| Compound | Symmetry | Case | Method | Remark | CBM effective mass [m0] |
|---|---|---|---|---|---|
| C12H14N4O6Zn | #2 | at a pressure of 2 GPa | SG4 | - | 1.63 |
| Br2 H2 Si1 | #15 | - | LDA | doubtful | 0.46 |
| C2HBr5 | #62 | at a pressure of 1.5 GPa | optB88-vdW | - | 1.19 |
| C4H10N2O2 | #62 | (100) biaxial strain, ε_∥ = +1.6%, ε_⊥ = 0 | rVV10 | - | 2.36 |
| Ag1 In1 Se2 | #84 | -0.5% uniaxial strain parallel to [100] | HLE17 | - | 0.55 |
| Br3 In1 | - | isolated sheet | PBEsol | - | 0.58 |
| In3 N7 Sc4 | #139 | under biaxial strain of +0.5% in the (001) plane | r2SCAN | - | 0.35 |
| Ba2 O8 Si3 | #4 | - | r2SCAN | - | 0.47 |
| tetragonal YNbO4 | - | under biaxial strain of +2% in the (001) plane | PBEsol | - | 2.04 |
| NaInP | P-1 | - | PBEsol | doubtful: the gap is so narrow that the bands may be inverted | 0.29 |
| As1 Ir1 Te1 | #29 | -2.25% uniaxial strain parallel to [010] | TASK | - | 0.81 |
| B7 N1 P6 | #119 | under biaxial strain of +3% in the (001) plane | mBJ | - | 0.41 |
| C11H15CuCl2N2O2 | #1 | at a pressure of 2 GPa | HSE06+D3(BJ) | doubtful | 4.21 |
| O3 Pb1 Zr1 | #167 | under +1.5% shear between [1-100] and [0001] | WC | - | 0.36 |
| Au1 K3 O2 Te1 Tl2 | #115 | - | r2SCAN | - | 0.58 |
| Cd1 Hg1 S2 | #11 | - | GLLB-SC | - | 0.20 |
| C16H11ClO | P1 | - | HSE06+D3 | doubtful | 6.79 |
| Se2 Sn1 Sr1 | #123 | - | r2SCAN | doubtful: the gap is so narrow that the bands may be inverted | 0.08 |
| Ga2 S2 Se3 Zn2 | #164 | - | HSE06+D3(BJ) | - | 0.33 |
| LiAlSe2 | Aem2 | - | WC | - | 0.29 |
| Bi1 Hf2 K1 O6 | #38 | - | PBEsol | - | 1.07 |
| SnSiO4 | F-43m | - | PBEsol | - | 0.48 |
| Al4 As2 Ga1 In1 P4 | #8 | +3% uniaxial strain parallel to [001] | r2SCAN | - | 0.35 |
| C46H54Si2 | #2 | - | rVV10 | doubtful | 4.03 |